Calculated properties

At the r2SCAN+rVV10 level, a top Hf atom (originally bonded to 4 O and 3 Cl) carrying 4 acac (the surface has 4 Cl fewer) on chlorine-terminated m-HfO₂(1̄11) with a Cl surface density of 9.2 nm⁻² (1.31 nm² cell) (remark: a state may be metastable; crowded by its periodic images; includes the strain of a crowded layer) shows a Bader charge on Hf of 2.79 e, a total net charge on the ligands (Bader) of -2.69 e, an outward relaxation of the Hf atom of 5.40 angstrom and a remaining surface coordination of the Hf atom, ligands excluded of 0.0.